A neutral Si vacancy in W2Fe5SiB2 in P4/mbm (Si-rich) was studied in r2SCAN, where its unrelaxed defect formation energy equals 2.81 eV and its change in net magnetic moment equals 0.0 Bohr magnetons.